Computed values

Zn2SnGe2O8 (space group C2/m)
functional: PBEsol
remark: doubtful: the cell and its end members may not have kept one structure
energy relative to the composition-weighted average of Zn₂Ge₃O₈ and Zn₂Sn₃O₈ in their C2/m forms: 25.70 meV/atom